Computed values

At the HSE06 + transition-state theory with a kT/h prefactor level, a dangling bond of C3≡Si• type near the SiO2/4H-SiC(11-20) interface (0.8 Å into the 4H-SiC from interface 1, total charge 0, reaction: Si-H + H′2 → Si-H′ + HH′) (remark: one path at one site in one model; an end point may not be fully relaxed; this method missed its lab check) shows an order of magnitude, log10(k/s⁻¹), of the forward rate with zero-point vibrational energy correction at 125 °C of -20.3 and an order of magnitude, log10(k/s⁻¹), of the forward rate with zero-point vibrational energy correction at 400 °C of -6.5.

At the GGA-PBEsol level, rutile TiO2 with 2 W for Ti and 1 Ti vacancy in 16 formula units (lowest arrangement found, stress-free, space group Fmm2, the ideal rutile cell's axes a ≤ b, single domain at 0 K and fixed strain) (remark: the same calculation in r2SCAN+rVV10 missed its lab check; functionals disagree on whether it's polar; seems to include a switch that may be irreversible; the cell is polar, so this may be a frozen ferroelectric's response; undoped rutile TiO2 comes out much too soft) shows a large-signal εr (E ∥ c, ±1 MV/cm) of 268, a change in c-axis polarization on applying 1 MV/cm along c with the stiffer polarity of 15.42 μC cm⁻², a volumetric energy density stored at a c-axis bias of 1 MV/cm of the stiffer polarity of 5.98 J/cm³, a field-induced polarization at 1 MV/cm along c (softer field polarity) of 31.83 μC cm⁻² and an energy stored per unit volume at 1 MV/cm with the field along c in the more easily polarised sense of 6.08 J/cm³.

At the DD-r²SCAN + one-dimensional multiphonon theory with HSE06 coupling level, a complex of a gallium vacancy and interstitial hydrogen (V_Ga–H_i) in β-gallium oxide (space group C2/m) (on the Ga site with 4 O neighbours at a mean 1.84 Å, net spin 1 μB at charge -1 and 0 μB at charge -2, in a metastable form at charge -2) (remark: such values missed their lab check badly, and real capture can be far faster) shows a direct multiphonon electron capture cross-section at 300 K, charge state -1 of 7.4e-20 cm².

According to r²SCAN ΔSCF, Be on Ga's site next to a vacancy of As in zinc-blende GaAs (space group F-43m) (charge +2, atom: Ga with 3 As at 2.39 to 2.40 Å, 3.0 Å from the defect) (remark: such values missed their lab check, which had only other elements; one k-point can split like atoms by about 0.3 eV) has a Ga 2p core-level shift relative to the perfect crystal of 0.92 eV, an initial-state Ga 2p binding-energy shift with respect to the pristine crystal of 1.02 eV and a final-state contribution to the Ga 2p core-level shift relative to the perfect crystal of -0.10 eV.

At the HSE06 ΔSCF on r²SCAN geometries level, an In atom (with a share of the trapped electrons; neighbours O at 2.18, 2.21, 2.22 and 2.22 Å; H at 2.14 Å; nearest metal Ga at 2.60 Å; 1.55 Å from the defect) at an O vacancy holding one H (charge -1; as H on metal; the missing O was bonded to 1 In, 2 Ga and 1 Zn; nearest metals In at 1.6 Å, Ga at 2.0 Å, Ga at 2.1 Å, Zn at 2.7 Å and Ga at 3.5 Å) in amorphous 2:3:1 indium-gallium-zinc oxide (remark: not checked against measurements; a learned potential made the glass; it may ionize in a larger cell; metals trap two of the electrons, and in HSE06 such forms are almost never as stable as charge +1; without the cell's charged background, about 0.2 eV higher per unit of positive charge) shows an In 3d core-level shift (CLS) from the mean In binding energy in the pristine film of -0.65 eV.

At the r²SCAN+rVV10 level, the tetragonal polymorph of HfO2 (P42/nmc) with 6.25% of its cation sites taken by Mg and 6.25% by Mo (stress-free, one quasi-random Hf28Mg2Mo2O64 cell) (remark: the tetragonal cell is distorted, and is tetragonal only on average) shows an average effective coordination number of O of 3.2 and a mean bond length of oxygen atoms of 2.099 Å.

At the r²SCAN+rVV10 level, aniline adsorbed on zinc-blende ZnS(110), with one H2S for each top Zn, a third of them split into SH and H (coverage 0.82 per nm², intact) (remark: at best metastable, as a reacted form is lower in r2SCAN+rVV10) shows an E_def(surface) of 0.05 eV, a deformation energy of the adsorbate of 0.01 eV, an interaction energy (E_int) of the distorted fragments, adsorbate and surface of -0.68 eV and a change in nonlocal dispersion energy on adsorption of -0.32 eV.

According to r²SCAN, a Zn atom (bonded to 3 O; to 4 O without the defect; 2.08 Å from the defect) at an O vacancy (charge 0; the missing O was bonded to 1 In and 3 Zn; nearest metals Zn at 1.7 Å, In at 1.8 Å, Zn at 2.1 Å, Zn at 2.2 Å and Zn at 3.2 Å) in amorphous indium-zinc oxide (1:5 In:Zn) (remark: not checked against measurements; a learned potential made the glass; includes a lasting rearrangement of the glass; with the core hole its sign may differ) has a Zn 1s binding energy shift in the initial-state approximation, relative to the Zn mean in the pristine film of 0.92 eV and a Zn 1s binding energy shift in the initial-state approximation, relative to the same atom without the defect of 0.86 eV.

According to r²SCAN, Ir interstitial in a-SrTiO3 (charge +3, mean over cells' lowest sites) (remark: a learned potential made the glass) has a Bader charge on the Ir atom of 1.26 e and a total magnetic moment of 1 Bohr magnetons.

At the ωB97X-D3(BJ) level, the gas-phase silylation ReF6 + Si2Cl6 → Re(SiCl3)F5 + SiCl3F shows a reaction entropy ΔSr (298 K, 1 bar) of 19.7 J/(mol K) and a zero-point energy difference (products minus reactants) of 3.6 kJ mol⁻¹.

At the GGA-PBEsol level, the band of the Si-N stretch of NH2 bonded to Si (mixed with the motion of the slab's own bonds; 7 modes per cell) at the reacting site before the step N-H* + MoCl5 → N-MoCl4* + HCl on (0001)-oriented β-Si3N4 with 6.0 NH2 and 6.0 NH surface species per nm² (1.5 nm² cell) (remark: not checked against measurements; rough, from few k-points) shows an infrared band strength per cell, summed over the two in-plane axes of 570 km/mol.

According to rev-vdW-DF2, the band of the antisymmetric Si-C stretch of CH3 bonded to Si (mixed with the rock of CH3 bonded to Si; 2 modes per cell) at the reacting site after the step SiMe3(NMe2) → SiMe3* + NMe2* on bare Cu(100) (1.0 nm² cell) (remark: the product may have lower forms) has a mean bond length ⟨r⟩ of the stretching bonds of 1.907 Å.

At the HSE06-D3(BJ)//r²SCAN+rVV10 with a ωB97M-V cluster correction level, the etch step (*O)SiF3 + HCl(g) + H2O(g) → *OH + H2O(g) + SiClF3(g) (HCl breaking the last Si-O back bond, with H2O as the proton's relay; once the site has reacted with 2 HF) on hydroxylated α-cristobalite SiO2(101) (4.9 OH/nm², single silanols) (1.63 nm² cell) (remark: not checked against measurements; a proton is already shared or passed in the adsorbed state) shows an E(slab with both reactants co-adsorbed) − E(slab) − ΣE(isolated molecules) of -1.03 eV.

According to HSE06-D3//r²SCAN+rVV10, CoCp2 adsorbed on bare hexagonal La2O3(0001) (coverage 0.83 per nm², intact) (remark: not checked against measurements) has an adsorption energy (negative if bound) of -0.97 eV.

According to r²SCAN, GaAlAs2 (P-4m2) with Cd on 3.12% of the Al sites (3.4×10²⁰ cm⁻³) (ordered alloy, periodic array of neutral dopants, at the undoped r2SCAN lattice, no spin-orbit coupling) (remark: the same calculation in HSE06 missed its lab check) has an increase in the optical gap ΔEg,opt (undoped host, rigid bands, equal hole density) of 0.169 eV, a rigid-band optical mass of the undoped host at the same hole density of 0.467 m_e and an unscreened Drude plasma frequency of the pure host with equivalent rigid-band hole doping of 1.00 eV.

At the RPBE//r²SCAN+rVV10 level, the reaction Si(SiH3)4(g) → Si(SiH3)3* + SiH3* (dissociative adsorption) at neighbouring atoms of two dimers in one row (bare Si and bare Si) on otherwise H-covered Si(001)-2×1 (2.36 nm² cell) (remark: r2SCAN+rVV10 missed its lab check on barriers; a lower path may exist) shows an activation energy from the adsorbed state of 0.73 eV, an energy of the transition state above the separated reactants of 1.20 eV, a reverse activation barrier Ea(rev) of 2.60 eV and an overall kinetic barrier (largest cumulative energy climb between any state and a later one) of 1.20 eV.